DFT results

TmCuPb [P63mc] was studied in DFT (r2SCAN), where its density equals 11.29 g/cm³, its energy above competing phases equals 30 meV/atom and its states at Fermi level equals 0.12 per eV per atom.